Computed values

MgF₂(110), ligand transfer F* + Hacac → acac* + HF, which hands acac to a top Mg atom (originally bonded to 5 F), 1.58 nm² surface cell
functional: HSE06-D3(BJ)//r2SCAN+rVV10
remark: r2SCAN+rVV10 missed its lab check on barriers; a lower path may exist; no saddle was found; the product has a lower form
activation barrier relative to the adsorbed state: 2.23 eV

clean Mo(110) surface, MoOCl4 adsorbed on a full inhibitor layer of ethanol (bound by EtOH → C2H5O* + ½ H2; 5.9 per nm²), 1.54 nm² supercell
functional: optB88-vdW//r2SCAN+rVV10
remark: not checked against measurements; the adsorbed precursor is ionized, so this holds only at about one per cell
molecular adsorption energy (negative if bound): -2.67 eV

(001) surface of tetragonal (P42/nmc) HfO2, indexed on the primitive cell, with water at a chemical potential of -1.5 eV from a free molecule's energy at 0 K, lowest termination found
functional: r2SCAN+rVV10
remark: not checked against measurements
surface energy: 1.78 J/m²
water coverage: 0 H2O per nm²

InGaZnO₄ (indium gallium zinc oxide) (#10), pair made of gallium-site tin and an oxygen interstitial, Ga and Zn ordered in rows, charge 0, spin 1/2, about C1 symmetry, nucleus: Sn with 6 O at 2.00 to 2.21 Å, part of the defect, 3.9 Å from the atom with the most spin
functional: PBEsol on HSE06 geometries
remark: this charge is never the stable one; the isotropic part lacks core polarization
isotropic component of the tin-119 hyperfine tensor: 88.9 MHz
anisotropic ¹¹⁹Sn hyperfine coupling constant b (A∥ = a + 2b): -5.31 MHz

glassy Si₄O₅N₂, one He atom, diffusion bottleneck of a single cell, in an Si6N1O5 ring, centered 2.13 Å from the closest atom of the guest-free glass, closest contact d(He–O) = 2.27 Å
functional: r2SCAN on r2SCAN+rVV10 geometries
remark: not checked against measurements; a learned potential made the glass
permeation activation energy E_P (maximum along the most favorable pathway through the glass, measured from the free gas): 0.42 eV
bottleneck energy of the easiest diffusion path through the glass, relative to the most stable site: 0.42 eV

O at the Ir/TaN coincidence phase boundary, (111) plane of Ir against the N-terminated (0001) plane of WC-type TaN, solute coverage 1 atom per 1.02 nm², 16:13 coincidence cell, 13.9° rotation, TaN strained 2.7% and 2.7%
functional: RPBE
remark: not checked against measurements; an idealized interface, with no sites tried inside the TaN
ΔE_seg for the most stable segregation site, bulk Ir substitutional reference (negative = attractive): -2.07 eV

the reaction N2* → 2 N* on Rh(111) precovered with 9.9 O per nm², 1.01 nm² cell
functional: rev-vdW-DF2
remark: this method missed its lab check on clean surfaces' barriers; the barrier may be too high, as the path starts above the reactants' lowest state; the layer rearranges into a higher form than its reference, and a lower one may exist; the search may have missed a lower arrangement of the layer; it binds differently on the clean surface
transition-state destabilization relative to the clean surface, both energies referenced to the gas (positive = less stable): 2.08 eV

non-crystalline In–Ga–Zn oxide with [In]:[Ga]:[Zn] = 3:1:1, Ga atom (bonded to 4 O; 2.35 Å from the defect) at an O vacancy holding two H (charge +2; as one H on metal and a hydroxyl; the missing O was bonded to 3 In and 1 Ga; nearest metals Ga at 1.7 Å, In at 2.3 Å, In at 2.6 Å, In at 2.9 Å and In at 3.3 Å)
functional: LAK on r2SCAN geometries
remark: such values missed their lab check; a learned potential made the glass
⁷¹Ga quadrupole coupling C_Q (eQV_zz/h): 19.4 MHz

Ru(0001) + 1.3 Cl/nm² (adsorbed on the bare surface), removal of one surface atom as Ru(g), 0.76 nm² surface cell
functional: r2SCAN+rVV10
remark: not checked against measurements; an upper bound
removal energy of the most easily removed site found, with surface species providing any ligands: 8.32 eV

gaseous Si(NMe2)2(OMe), name: bis(dimethylamido)(methoxo)silicon
functional: ωB97M-V//ωB97X-D3(BJ)
ΔE_relax (cation, neutral geometry → cation geometry): -1.60 eV
negative-ion energy change on relaxing from the neutral's geometry: -0.76 eV

ion-pair production in the gas phase (e + HfClBr → HfBr⁺ + Cl⁻ + e)
functional: B2GP-PLYP-D3(BJ)//ωB97X-D3(BJ)
remark: not checked against measurements
thermochemical onset at 0 K: 8.66 eV

one Au atom on a free-standing pristine HfS₂ monolayer with the octahedral 1T structure, adsorbed state, 48-atom supercell of the sheet
functional: HSE06+rVV10 on r2SCAN+rVV10 geometries
remark: the spin state depends on the k-mesh
HOMO level, with the atom-side vacuum level as zero: -5.07 eV
LUMO energy relative to the vacuum level on the atom's side: -4.77 eV